Computed values

We ran PET-OMAD-S (machine-learned potential) on a S$_{C}$ center in Ti$_4$C$_3$N (space group Pm-3m) (substitution level 1/12) and found that its substitution energy is -0.09 eV.

We ran r²SCAN on the (001) facet of tantalum tungsten silicide Ta$_2$WSi$_6$ (space group C222) (t$_{film}$ = 13.0 Å) and found that its vacuum work function is 3.97 eV.